compound	case	theory	remark	XPS binding-energy shift of O 1s from the same atom's defect-free value [eV]	contribution of initial-state effects to the oxygen 1s XPS shift compared with the same atom without the defect [eV]	final-state component of the O 1s CLS vs. the same atom in the defect-free cell [eV]
HfO2/Si(001)	O atom (bonded to 3 Hf at 2.09 to 2.12 Å; 3.2 Å from the defect's centre; 2.4 Å into the amorphous HfO2 from the interface) at a Si dangling bond (backed by three Si) with added Cl (charge 0; 0.3 Å into the amorphous HfO2 from the interface) in a stack	PBEsol ΔSCF on HSE06 geometries	atoms' shifts narrowly missed their lab check; one small model of the interface	-0.08	-0.11	0.03